Computed values

| compound | symmetry | system | functional | result |
|---|---|---|---|---|
| tetragonal CaFe4B4 (calcium iron boride) | P42/n, No. 86 | - | Meep, on r²SCAN | extinction ratio of the wire-grid polariser at a wavelength of 365 nm 29.4 dB; wire-grid transmission for the passed polarisation at 365 nm 65 % |
| hexagonal LaPdSb (lanthanum palladium antimonide) | P63/mmc, No. 194 | - | r²SCAN+rVV10 | volume 25 Å³/atom |
| AlTe | P63/mmc | - | Boltzmann equation in r²SCAN+rVV10 | anisotropy factor κ_lat(max)/κ_lat(min) at T = 300 K from the BTE with the r2SCAN meta-GGA 13.74; r2SCAN BTE phonon thermal conductivity κph in the direction of poorest heat conduction at 300 K 1.77 W/m-K; r2SCAN+vdW average phonon linewidth-to-frequency ratio at 300 K 0.5 %; direction-averaged lattice contribution to the thermal conductivity at 300 K from Boltzmann transport theory at the r2SCAN level 16.78 W/m-K |
| tetragonal Mg2NiIn8 intermetallic | P4/mmm, No. 123 | (001) slab, non-spin-polarized | r2SCAN | surface energy per unit area 0.4 J m-2 |